Simulation summary

HfTa2Ge2Si4 (space group C222), (001) surface, 13.4 Å film by optB86b-vdW → density of states within about 0.2 eV of the Fermi level 0.496 states/eV per atom
C49 titanium disilicide (space group Cmcm, orthorhombic), (001) surface plane, thickness t = 7.1 Å by r2SCAN meta-GGA (remark: doubtful: it includes the strain energy of another functional's geometry) → surface energy 1.70 J/m2
monoclinic ordered AlAs0.875Sb0.125 (space group Pm, monoclinic), neutral Al-on-As antisite defect (site 6 of 7), 32-site supercell by r2SCAN meta-GGA (remark: doubtful: the moment doesn't fit the electron count, so bands are partly filled on this k-mesh) → net spin moment of the cell 0.797 μB, largest spin moment on one atom 0.072 μB
GaAl5As6 (space group Cm) by r2SCAN meta-GGA → calculated widest gap near the Fermi level 1.851 eV, calculated gap between filled and empty levels 1.851 eV
monoclinic lithium hafnate (Li2HfO3) (space group C2/m, monoclinic), Nb incorporated on the Hf sublattice, 25% Nb-doped by DFT-LDA (remark: doubtful: the moment doesn't fit the electron count, so bands are partly filled on this k-mesh) → net spin moment of the cell 0.828 μB, largest spin moment on one atom 0.495 μB
orthorhombic ordered Hf0.5Zr0.5Zn (space group Cmm2, orthorhombic) by DFT (PBEsol) → volume 17.6 Å³/atom
hexagonal Zr2CN (space group P-6m2, hexagonal) by DFT (PBEsol) → lattice constant a 3.214 Å, lattice constant c 10.98 Å
wurtzite magnesium telluride, neutral Cu in an interstitial position, 36-atom simulation cell, -0.75% equibiaxial strain parallel to (0001) by B3LYP → largest spin moment on one atom 0.155 μB
tetragonal TiWRh2 (space group P4/mmm, tetragonal) by SCAN → density of states within about 0.4 eV of the Fermi level 0.768 states/eV per atom
monoclinic LuScSi2O7 (space group C2, monoclinic) by MACE-MPA-0 (machine-learned potential) → shear modulus (Hill average) 69.95 GPa, Young's modulus (Hill average) 182.1 GPa, Poisson's ratio (Hill average) 0.301, longitudinal speed of sound in a polycrystal 7.176 km/s, transverse speed of sound in a polycrystal 3.826 km/s, elastic Debye temperature 551.9 K
rhombohedral CoNiSi4 (space group R-3m, rhombohedral), (11-20) surface plane, thickness t = 3.8 Å by r2SCAN meta-GGA (remark: doubtful: it includes the strain energy of another functional's geometry) → surface energy 1.68 J/m2
rhombohedral ordered Mg0.75Zn0.25O (space group R-3m, rhombohedral), (11-20) surface plane, thickness t = 4.5 Å by DFT (PBEsol) → surface energy 2.23 J/m2